Simulation summary

When the reaction Ir(MeCp)(chd)* → Ir(cyclo[CH2CHCHCHCHCH])(MeCp)* + H* on Ir(211) precovered with 7.7 O per nm² (1.82 nm² cell, chd: 1,3-cyclohexadiene) is calculated with rev-vdW-DF2 (remark: this method missed its lab check on clean surfaces' barriers; an adsorbate's ring lies on the surface, and has nearly left its metal; an adsorbed state may be short-lived; the barrier may be far too high, as the path may not begin at the reactant's lowest pose), the forward activation barrier from the adsorbed reactant is 1.14 eV.

When Mo(CH$_2$CHCH$_2$)$_4$(ads) → Mo(CH$_2$CHCH$_2$)$_3$(ads) + CH$_2$CHCH$_2$(ads) on O-covered Mo(110), initial O coverage 11.4 atoms nm⁻² (periodic surface cell of 1.75 square nanometres) is calculated with harmonic transition-state theory on r2SCAN+rVV10//rev-vdW-DF2 (remark: the same calculation in rev-vdW-DF2 missed its lab check on clean surfaces' barriers; the layer has a lower arrangement that the search missed; may be too fast, as any rise to the separated fragments isn't counted), the log10(k$_f$/s⁻¹) at 200 °C is -1.2, the log10(k$_f$/s⁻¹) at 300 °C is 1.1, the log10(k$_f$/s⁻¹) at 400 °C is 2.8 and the log10 of the reactive sticking probability at 300 °C, assuming no blocking by the layer is -4.7.

When AlAs (F-43m) with Se on 6.25% of the As sites (1.4×10²¹ cm⁻³) (periodic array of neutral dopants, at the undoped r2SCAN lattice, no spin-orbit coupling) is calculated with HSE06 on r2SCAN geometries (remark: this method missed its lab check), the computed doped-minus-undoped band gap difference using the host-like band edges is 0.007 eV.

When the bimolecular gas-phase exchange PtF$_6$ + SiCl$_4$ → PtClF$_5$ + SiCl$_3$F is calculated with PW6B95-D3(BJ) on a saddle from the learned potential OrbMol-v2 (remark: not checked against measurements; DFT didn't confirm this saddle; strong spin-orbit coupling is left out), the triplet-path energy of transition state 1 of 2 relative to the isolated reactants (electronic, no ZPE) is -44.6 kJ/mol.

We ran PBEsol on HSE06 geometries on a lead-for-silicon substitution in beta-Si$_3$N$_4$ in P6$_3$/m, hexagonal (charge -1, spin 1/2, about Cs symmetry, nucleus: Si with 4 N at 1.70 to 1.73 Å, 5.89 Å from the atom with the most spin, mean of 2 alike) (remark: this charge is never the stable one; the isotropic part lacks core polarization) and found that its isotropic ²⁹Si hyperfine parameter A$_{iso}$ is -12.4 MHz and its axial component b of the ²⁹Si hyperfine tensor (A∥ = a + 2b) is -0.52 MHz.

We ran HSE on Co on Si's site in 3C-SiC in F-43m (3C polytype, charge -2, spin 3/2, about Td symmetry, nucleus: C with 4 Si at 1.88 to 1.89 Å, 5.66 Å from the atom with the most spin, mean of 4 alike) and found that its ¹³C isotropic hyperfine parameter a$_{iso}$ is 0.38 MHz, its dipolar ¹³C hyperfine coupling constant T (A∥ = a$_{iso}$ + 2T) is 0.09 MHz and its ∫(ρ↑ − ρ↓) dV over the atom's Voronoi cell is 0.001 electrons.

We ran PBEsol on r2SCAN geometries on scandium diffusion by exchange with a vacancy in ZrN in Fm-3m, cubic (Zr-site substitutional–vacancy pair, vacancy also on the Zr site) (remark: not checked against measurements) and found that its impurity–vacancy binding energy (positive if attractive) is 0.01 eV.

We ran GGA-PBEsol on randomly placed Ni atoms on Ru sites in Ru in P63/mmc (3.1 per 100 lattice sites) and found that its shortest Ni–Ni distance is 2.62 angstrom, its d$_{min}$(Ni–Ru) is 2.59 angstrom and its shortest Ru–Ru distance is 2.59 angstrom.

When Ni on Sn's site in rutile SnO2 in P42/mnm (charge -1, spin 3/2, about D2h symmetry, nucleus: O with 3 Sn at 2.06 to 2.07 Å, 4.65 Å from the atom with the most spin, mean of 2 alike) is calculated with r2SCAN on HSE06 geometries (remark: the ground state is unsure; in a test radical the isotropic part was over 25% off the all-electron value), the ¹⁷O Fermi contact term is -2.65 MHz and the anisotropic ¹⁷O hyperfine coupling constant b (A∥ = a + 2b) is -0.59 MHz.

When a Ru atom (in O4Ru; bonded to 4 O) of reacted RuO4 (turned into CH3O4Ru (with CH3 from the slab, on Si)) on α-cristobalite SiO2(101) with 4.9 Si-CH3 per nm² (coverage 0.61 per nm²) is calculated with r2SCAN ΔSCF on r2SCAN+rVV10 geometries (remark: not checked against measurements; other products may be lower; less sure, as electrons probably drifted into a level that the hole pulls down; less sure for a transition metal in a compound), the ruthenium 3d5/2 core-electron binding energy shift (ΔCEBE) from Ru bonded to 4 O in gaseous RuO$_4$ is -4.49 eV and the screening contribution to the Ru 3d5/2 binding energy shift with respect to Ru bound to 4 O atoms in gaseous RuO$_4$ is -1.45 eV.

We ran r²SCAN on N on Te's site next to interstitial H in ZnTe in F-43m (in its lowest form at each charge) (remark: not checked against measurements) and found that its lowest principal value of the force dipole tensor at defect charge q = 0 (positive when it dilates the crystal) is -9.2 eV, its middle principal value of the elastic dipole tensor P$_{ij}$ at q = 0 (positive = expands the crystal) is -9.2 eV and its elastic dipole tensor, max. principal value (q = 0, > 0 for expansion) is -2.3 eV.

When an O atom (bonded to 3 In and 1 Ga at 1.89 to 2.43 Å) in amorphous oxide with a metal composition of In:Ga:Zn = 2:1:3 (melt-quench model no. 4, without defects) is calculated with LAK on r2SCAN geometries (remark: such values missed their lab check; a learned potential made the glass), the ¹⁷O NMR quadrupolar coupling parameter C_Q is 3.25 MHz.

When a C atom (bonded to 2 H and 2 C) of intact adsorbed (3-aminopropyl)triethoxysilane on amorphous Al$_2$O$_3$ with 7.2 OH groups/nm² (θ = 0.45 nm⁻²) is calculated with r2SCAN ΔSCF on r2SCAN+rVV10 geometries (remark: not checked against measurements; one small patch, and a learned potential made the glass; the surface is metastable, as it has a lower form), the core-level C 1s binding-energy shift (relative to C bonded to 2 H and 2 C in gaseous APTES) is 0.08 eV, the initial-state part of the C 1s shift (relative to C bonded to 2 H and 2 C in gaseous APTES) is 0.87 eV and the final-state (screening) part of the C 1s shift (relative to C bonded to 2 H and 2 C in gaseous APTES) is -0.79 eV.

We ran B2GP-PLYP-D3(BJ)//ωB97X-D3(BJ) on the gas-phase dissociative ionization e⁻ + Ti(vinyl)(NMe2)3 → Ti(vinyl)(NMe2)2⁺ + NMe2 + 2 e⁻ (remark: not checked against measurements) and found that its thermochemical reaction threshold ΔE(0 K) is 9.18 eV.

When a carbon-for-oxygen substitution in cubic Sc$_2$O$_3$ in Ia-3, cubic (under the most favourable growth conditions for the dopant, Δμ_C = 0 eV and Δμ_O = -5.36 eV relative to the elemental phases) is calculated with r2SCAN with HSE06 band edges (remark: an unsure finite-size correction; not checked against measurements), the defect formation energy at the valence band maximum (q = +6) is -9.81 eV.

When RuSi in Pm-3m, cubic (relaxed [100] tensile loading at a fixed hydrostatic pressure of −2 GPa, stress and strain measured from equilibrium at that pressure) is calculated with r²SCAN (remark: past the first instability in r2SCAN), the lateral strain ε$_{lat}$ normal to the plane containing the load axis and [010] at 8.8% longitudinal tensile strain is -1.9 %, the lateral strain ε$_{lat}$ normal to the plane containing the load axis and [010] at 10% longitudinal tensile strain is -2.3 %, the lateral strain ε$_{lat}$ normal to the plane containing the load axis and [010] at 10.9% longitudinal tensile strain is -2.6 %, the lateral strain ε$_{lat}$ normal to the plane containing the load axis and [010] at 12.5% longitudinal tensile strain is -3.2 % and the lateral strain ε$_{lat}$ normal to the plane containing the load axis and [010] at 15% longitudinal tensile strain is -4.2 %.